formula	case	functional	remark	(0/-1) charge transition level above the VBM of amorphous Si3N4 [eV]
O_i point defect near the SiO2-on-Si3N4 interface	amorphous SiO2 layer, 1.9 Å away from interface 1, bonded to 2 silicon atom(s) when the charge is +2 and 2 when it is -2	HISS	one site in one model; a metastable level in HSE06; includes a wider rearrangement of the stack; the defect moves or rebonds away from this site; the same calculation in HSE06 missed its lab check	4.08